At the HSE06 + transition-state theory with r²SCAN prefactors level, interstitial H in non-crystalline In-Ge oxide of metal ratio In:Ge = 5:1 (structure 5, 155 atoms per cell) (remark: a learned potential made the glass; the activation energy is too high, to judge by measurements on In-Ga-Zn oxides) shows a log₁₀ Dq (cm² s⁻¹), q = +1, at 100 °C of -17.7, a log₁₀ Dq (cm² s⁻¹), q = +1, at 200 °C of -14.5, a log₁₀ Dq (cm² s⁻¹), q = +1, at 300 °C of -12.3 and a log₁₀ Dq (cm² s⁻¹), q = +1, at 400 °C of -10.8.
At the RPBE ΔSCF on r²SCAN+rVV10 geometries level, a surface Si atom (bonded to 4 Ti and 3 Si, and to Zn of the adsorbate; level with the adsorbate-free surface's top heavy atom; one of 2 alike) beside intact adsorbed ZnMe2 on bare (001) surface of C54-TiSi2 (θ = 0.64 nm⁻²) (remark: its lab check passed, but had no case like this; the thin slab distorts; the surface is metastable, as it has a lower form) shows an EB(Si 2p3/2) (EF = 0, calibrated to one experimental line) of 99.06 eV and a Si 2p3/2 chemical shift referenced to the substrate's own Si 2p3/2 line of -0.02 eV.